Simulation summary

[PET-OMat-S (machine-learned potential)] TaWO4 in #113 (remark: doubtful: it relaxed to a cell whose proportions differ from the given one's by over 8%): atomic volume = 12.6 Å³/atom